Calculated properties

Task: estimate the HSE06 on r2SCAN+rVV10 geometries result for anatase TiO₂ co-doped with 1 La on Ti and 1 F on O sites per 8 formula units (lowest in energy of the arrangements tried, cell shape and volume relaxed) (remark: the same calculation in r2SCAN+rVV10 missed its lab check; the rutile cell is partly reconstructed; these methods wrongly put other TiO2 phases below rutile).
Answer: energy relative to the rutile phase -73.3 meV per formula unit

Q: What does r2SCAN+rVV10 give for α-PbO₂-type TiO₂ with 2 Sn substituted for Ti per 8 formula units (one special quasirandom structure, stress-free) (remark: this method missed its lab check; these methods wrongly put other TiO2 phases below rutile; the α-PbO2-type cell's phonons weren't tested)?
A: The energy relative to the rutile phase is -38.6 meV per formula unit.

Task: estimate the HSE06 on r2SCAN+rVV10 geometries result for α-PbO2-type TiO2 with 2 N for O and 1 O vacancy in 8 formula units (lowest arrangement found, stress-free) (remark: the same calculation in r2SCAN+rVV10 missed its lab check; the α-PbO2-type cell is partly reconstructed; these methods wrongly put other TiO2 phases below rutile; the α-PbO2-type cell's phonons weren't tested).
Answer: energy relative to the rutile phase 20.3 meV per formula unit

Q: What does DFT (PBEsol) give for α-PbO2-type TiO2 with 4 Te for Ti in 8 formula units (one quasi-random cell, stress-free) (remark: the same calculation in r2SCAN+rVV10 missed its lab check; functionals give different forms of the rutile cell; functionals give different forms of the α-PbO2-type cell; these methods wrongly put other TiO2 phases below rutile; the α-PbO2-type cell's phonons weren't tested)?
A: The energy relative to the rutile phase is -101.6 meV per formula unit.

Q: What does r2SCAN+rVV10 give for α-PbO₂-structured TiO₂ with 2 Y replacing Ti and 1 vacant O site for every 8 formula units (lowest in energy of the arrangements tried, cell shape and volume relaxed) (remark: this method missed its lab check; the α-PbO2-type cell is probably only metastable; the α-PbO2-type cell is partly reconstructed; these methods wrongly put other TiO2 phases below rutile; the α-PbO2-type cell's phonons weren't tested)?
A: The energy relative to the rutile phase is -116.4 meV per formula unit.

Q: What does DFT-LDA give for anatase TiO₂ co-doped with 2 Ta on Ti and 2 N on O sites per 8 formula units (lowest in energy of the arrangements tried, cell shape and volume relaxed) (remark: the same calculation in r2SCAN+rVV10 missed its lab check; these methods wrongly put other TiO2 phases below rutile)?
A: The energy relative to the rutile phase is -60.0 meV per formula unit.

Q: What does r2SCAN+rVV10 give for the 8-formula-unit anatase TiO₂ cell containing 2 Sc_Ti and 1 oxygen vacancy (V_O) (lowest in energy of the arrangements tried, cell shape and volume relaxed) (remark: this method missed its lab check; the anatase cell is probably only metastable; the anatase cell is partly reconstructed; these methods wrongly put other TiO2 phases below rutile)?
A: The energy relative to the rutile phase is -35.4 meV per formula unit.

Task: estimate the r2SCAN+rVV10 result for anatase TiO2 with 1 Mg for Ti and 1 O vacancy in 12 formula units (lowest arrangement found, stress-free) (remark: this method missed its lab check; these methods wrongly put other TiO2 phases below rutile).
Answer: energy relative to the rutile phase -4.6 meV per formula unit

Q: What does r2SCAN+rVV10 give for brookite-phase TiO₂ with 2 gadolinium substituted for titanium and 1 oxygen vacancy for every 8 formula units (lowest in energy of the arrangements tried, cell shape and volume relaxed) (remark: this method missed its lab check; the brookite cell is partly reconstructed; these methods wrongly put other TiO2 phases below rutile; the brookite cell's phonons weren't tested)?
A: The energy relative to the rutile phase is -186.1 meV per formula unit.

Q: What does HSE06 on r2SCAN+rVV10 geometries give for α-PbO₂-phase TiO₂ with 1 Er on the Ti sublattice and 1 F on the O sublattice per 8-f.u. supercell (lowest in energy of the arrangements tried, cell shape and volume relaxed) (remark: the same calculation in r2SCAN+rVV10 missed its lab check; these methods wrongly put other TiO2 phases below rutile; the α-PbO2-type cell's phonons weren't tested)?
A: The energy relative to the rutile phase is -7.4 meV per formula unit.

Q: What does r2SCAN+rVV10 give for α-PbO₂-phase TiO₂ with 1 Dy on the Ti sublattice and 1 F on the O sublattice per 8-f.u. supercell (lowest in energy of the arrangements tried, cell shape and volume relaxed) (remark: this method missed its lab check; the α-PbO2-type cell is partly reconstructed; these methods wrongly put other TiO2 phases below rutile; the α-PbO2-type cell's phonons weren't tested)?
A: The energy relative to the rutile phase is -48.6 meV per formula unit.

Q: What does HSE06 on r2SCAN+rVV10 geometries give for anatase TiO₂ with 3 Ti replaced by Hf in a supercell of 8 formula units (one special quasirandom structure, stress-free) (remark: the same calculation in r2SCAN+rVV10 missed its lab check; these methods wrongly put other TiO2 phases below rutile)?
A: The energy relative to the rutile phase is -88.6 meV per formula unit.